{"compound": "hexagonal ScRu2", "space_group": "P63/mmc", "system": "Ti at the Sc position, dopant: Ti, 25%", "method": "SCAN", "remark": "doubtful: the average over energy may be far from the value at the Fermi level itself, and can even change the other way", "DOS near EF (about ±0.4 eV) [states/eV per atom]": 0.988}
{"compound": "orthorhombic La4SO3Te2", "space_group": "C222", "method": "PBEsol", "static dielectric constant κ": 40.4}
{"compound": "CaF2", "space_group": "Fm-3m", "system": "neutral F vacancy, 24-atom cell", "measured": "undoped CaF2 (fluorite, Fm-3m): band gap = 12.0 eV", "method": "PBEsol", "calculated largest Eg near the Fermi energy [eV]": 5.261, "calculated energy separation between the highest filled and lowest empty states [eV]": 0.617}
{"compound": "orthorhombic TiNbSi2", "space_group": "Immm", "system": "(001) biaxial strain ε∥ = +0.5%, ordered-cell indexing", "method": "PBEsol", "lattice parameter a [Å]": 3.554, "lattice parameter b [Å]": 4.497, "length of lattice vector c [Å]": 7.467}
{"compound": "trigonal W2SSeTe2", "space_group": "P3m1", "method": "LDA", "calculated largest Eg near the Fermi energy [eV]": 0.313, "calculated energy separation between the highest filled and lowest empty states [eV]": 0.313}
{"compound": "(11-20)-oriented rhombohedral ordered Mg0.5Zn0.5O surface", "space_group": "R-3m", "system": "9.1-Å-thick slab", "method": "PBE", "surface energy γ [J m⁻²]": 1.69}
{"compound": "(110)-oriented cubic VN surface", "space_group": "F-43m", "system": "13.8-Å-thick slab", "method": "LDA", "surface energy γ [J m⁻²]": 1.93}
{"compound": "monoclinic ScNbS2Se2", "space_group": "Pm", "method": "optB88-vdW", "DOS near EF (about ±0.4 eV) [states/eV per atom]": 0.229}
{"compound": "Co", "space_group": "Fm-3m", "measured": "saturation moment per atom = 1.7 μB (close-packed cubic)", "method": "r2SCAN", "magnetic moment per atom [μ_B/atom]": 1.82}
{"compound": "(11-20)-oriented rhombohedral ordered Zn0.5Cd0.5Se surface", "space_group": "R3m", "system": "8.3-Å-thick slab", "method": "PBEsol", "ionisation energy [eV]": 5.72}
{"compound": "monoclinic In6Te2Se3S", "space_group": "Cm", "method": "r2SCAN+D3(BJ)", "average spacing between adjacent layers [Å]": 8.728}
{"compound": "orthorhombic Hf2GaSi", "space_group": "Pmn21", "method": "r2SCAN", "DOS near EF (about ±0.2 eV) [states/eV per atom]": 0.426}